Calculations on monoclinic AsSe2 [C2] with r²SCAN+rVV10 yield a shear modulus of 9 GPa and an E of 22 GPa.

Calculations on tetragonal Al4Fe3Mn [P4/mmm] with DFT-r2SCAN yield a crystal density of 5.27 g/cc, a formation energy with respect to competing phases of 6 meV atom⁻¹, a cohesive energy (E_coh) of 4.21 eV per atom and a density of states at the Fermi level of 0.40 per eV per atom.